DFT results

diamond cubic silicon, Ru_i center, charge +1, spin 1/2, about D2d symmetry, nucleus: Si with 4 Si at 2.35 Å, 5.95 Å from the atom with the most spin, mean of 4 alike by DD-PBE0 on HSE06 geometries (remark: the isotropic part lacks core polarization) → isotropic ²⁹Si hyperfine coupling a -5.21 MHz, axial ²⁹Si hyperfine coupling b (A∥ = a + 2b) -0.79 MHz
β-Si3N4 in P63/m, Y on Si's site, charge -2, spin 1/2, about Cs symmetry, nucleus: Si with 4 N at 1.72 to 1.73 Å, 7.39 Å from the atom with the most spin by DD-PBE0 on HSE06 geometries (remark: this charge is never the stable one; the isotropic part lacks core polarization) → isotropic ²⁹Si hyperfine coupling a -10.0 MHz, axial ²⁹Si hyperfine coupling b (A∥ = a + 2b) -0.55 MHz
4H-silicon carbide in P6_3mc, B_C–B_C, 4H polytype, charge -1, spin 1/2, on the quasi-cubic site of C and the quasi-cubic site of C, about Cs symmetry, nucleus: Si with 4 C at 1.88 to 1.89 Å, 4.78 Å from the atom with the most spin, mean of 2 alike by HSE06 (remark: the isotropic part lacks core polarization) → isotropic ²⁹Si hyperfine coupling a -5.43 MHz, axial ²⁹Si hyperfine coupling b (A∥ = a + 2b) -1.58 MHz
α-quartz silica in P3_221, C_O center, charge +1, spin 1/2, about C1 symmetry, nucleus: Si with 4 O at 1.59 to 1.67 Å, 2.84 Å from the atom with the most spin by HSE06 (remark: this charge is never the stable one; the isotropic part lacks core polarization) → isotropic ²⁹Si hyperfine coupling a 4.19 MHz, axial ²⁹Si hyperfine coupling b (A∥ = a + 2b) 0.70 MHz